First-principles data

When orthorhombic NaMnO2 (Pmmn) is calculated with r2SCAN+U, the hole mass (along b) is 0.44 m_e and the hole mass (along a) is 2.2 m_e.
When monoclinic Tl2TeSe4 (C2/m) is calculated with r2SCAN+rVV10, the distance to the next valence band is 0.49 eV.